- InGaZnO4 with an amorphous structure, O atom (bonded to 3 In; 3.43 Å from the defect) at interstitial H (charge -1; as a hydroxyl; nearest metals Ga at 2.5 Å, In at 2.7 Å, In at 2.9 Å, In at 2.9 Å and Zn at 3.0 Å): LAK on r2SCAN geometries (remark: such values missed their lab check; a learned potential made the glass; it may ionize in a larger cell; metals trap two of the electrons, and in HSE06 such forms are almost never as stable as charge +1; includes a lasting rearrangement of the glass) C_Q(¹⁷O) 4.35 MHz
- NiI2 adsorbed on Si-terminated NiSi2(111): rev-vdW-DF2 (remark: this method missed its lab check on binding energies) harmonic-oscillator adsorption free energy at 10 Pa, 200 °C -2.23 eV, harmonic-oscillator adsorption free energy at 10 Pa, 300 °C -1.96 eV, harmonic-oscillator adsorption free energy at 10 Pa, 400 °C -1.69 eV
- Mo2N(001) slab (β phase, Mo/N termination) with CO2 adsorbed: detailed balance with unit sticking on RPBE//rev-vdW-DF2 (remark: the same calculation in rev-vdW-DF2 missed its lab check on binding energies) desorption rate constant at 200 °C, log10(k/s⁻¹) 6.6, desorption rate constant at 300 °C, log10(k/s⁻¹) 8.3, desorption rate constant at 400 °C, log10(k/s⁻¹) 9.5
- reaction GeH2(SiH3)-SiH3 + HO2⁻ (aq, Ge-Si cleavage, anion O-O bond kept, SiGe cluster model), 1 M etchant, +3 explicit H2O, direct reaction, no adduct formed: B3LYP-D4/C-PCM (remark: this method missed its lab check; rough, as its top isn't a saddle; ωB97M-V's barriers for Ge and SiGe are far above those from measured etch rates) increase in Gibbs energy at 25 °C across the pair of points setting the barrier in ωB97M-V 134.6 kJ/mol
- Cl-covered Si(001)-2×1, reaction GeH4(g) + Cl* → GeH3* + HCl(g) (exchange with a surface group; the two bonds swap partners) at a surface Si atom, 2.36 nm² cell: r2SCAN+rVV10 (remark: not checked against measurements; includes a rearrangement after desorption) desorption energy E_des (gaseous product) -0.12 eV
- O vacancy near the monoclinic-HfO2(001)/amorphous-SiO2 interface, 6.0 Å into the amorphous SiO2 from interface 1, total charge +1, reaction: Si-H-Si → Si-Si + H on a nearby anion: HSE06 (remark: one path at one site in one model; not checked against measurements) forward barrier height 2.00 eV, activation energy for the reverse reaction, Ea,r 1.43 eV, reaction energy 0.57 eV
- trigonal YOF, In_Y: r2SCAN (remark: this charge state isn't settled) nearest-neighbour In–O distance, charge state +3 2.10 Å, off-centre displacement of the In atom at charge +3 0.48 Å, nearest-neighbour In–O distance, charge state +2 2.08 Å, off-centre displacement of the In atom at charge +2 0.40 Å, nearest-neighbour In–O distance, charge state +1 2.12 Å, off-centre displacement of the In atom at charge +1 0.12 Å
- [Sn(H3SiO4)(H2O)4]⁺(aq), roughly square pyramidal, singlet, ligand bound by 1 O, protonated at O ×3; ligand, in any protonation state: silicate: B3LYP-D4/C-PCM with no outer waters r(Sn–O_lig) 2.110 Å, shortest tin–water bond length 2.340 Å, longest Sn–O(aqua) distance 2.886 Å
- dissociation of adsorbed SiClCH3 into SiCH3* and Cl* on Si-terminated t-MoSi2(112) (tetragonal): harmonic transition-state theory on rev-vdW-DF2 (remark: this method missed its lab check on barriers) log10 of the forward rate coefficient in s⁻¹ at 200 °C 9.3, log10 of the forward rate coefficient in s⁻¹ at 300 °C 9.8, log10 of the forward rate coefficient in s⁻¹ at 400 °C 10.2
- cleavage of oxygen from surface-bound HCO, with CH and O both staying adsorbed, on NbSi2(10-12) terminated by silicon: harmonic transition-state theory on optB88-vdW//rev-vdW-DF2 (remark: the same calculation in rev-vdW-DF2 missed its lab check on barriers) log10 of the forward rate coefficient in s⁻¹ at 200 °C 10.5, log10 of the forward rate coefficient in s⁻¹ at 300 °C 11.0, log10 of the forward rate coefficient in s⁻¹ at 400 °C 11.4
- Si-terminated HfSi(210) slab with SiHCl3 adsorbed (bulk axes b < c < a): optB88-vdW//rev-vdW-DF2 (remark: the same calculation in rev-vdW-DF2 missed its lab check; some starts fell apart, so it may be short-lived) adsorption energy (negative values indicate binding) -1.68 eV, formation energy w.r.t. HCl(g) + SiH4(g) + H2(g) -4.18 eV
- [Ga(C3H2O4)(OH)(H2O)3] in aqueous solution, octahedral, singlet, ligand bound by 2 carboxyl O; ligand, in any protonation state: malonate: B3LYP-D4/C-PCM with no outer waters highest harmonic frequency 3824 cm^-1